DFT results

formula & symmetry & system & method & remark & enthalpy of formation [eV/atom] \\
\hline
Au2CuSn3 & C2/m & - & GGA-PBEsol & doubtful: it includes the strain energy of another functional's geometry & -0.2 \\
Sn4C3Ge & R3m & - & PET-OMat-S (machine-learned potential) & doubtful: it includes the strain energy of another functional's geometry & 0.7 \\
NiHfO3 & R3c & - & revPBE & doubtful: it includes the strain energy of another functional's geometry & -2.3 \\
orthorhombic GeZrTi2O8 & Cmm2 & - & WC & doubtful: it includes the strain energy of another functional's geometry & -2.8 \\
rhombohedral Na2Mn3NbO8 & R-3m & - & GGA-PBEsol & not the ground state & -1.9 \\
monoclinic HfSi2Ge3 & Cm & - & GGA-PBE & - & 0.1 \\
hexagonal LaYH6O6 & P-6 & - & GGA-PBE & doubtful: it includes the strain energy of another functional's geometry & -1.9 \\
monoclinic Pb2SnS2Se & Cm & - & GGA-PBE & - & -0.5 \\
K2Be2AsP & P-6m2 & - & GGA-PBEsol & - & -0.4 \\
trigonal Ag2Ga3 & P-3m1 & - & r²SCAN & - & 0.1 \\
LaIr3Si2 & P6/mmm & - & revTPSS & - & -1.0 \\
hexagonal ZrMoN2 & P-6m2 & - & RPBE & doubtful: it includes the strain energy of another functional's geometry & -0.9 \\
CsMn2P2 & I4/mmm & spins ferromagnetic & DFT-LDA & doubtful: it includes the strain energy of another functional's geometry & -0.5 \\
PbCu2 & I4/mmm & - & PET-OMat-S (machine-learned potential) & - & 0.2 \\
monoclinic Sn4SeS3 & Pm & - & rev-vdW-DF2 & - & -0.6 \\
trigonal Ge3Si & P3m1 & - & LAK & - & 0.0 \\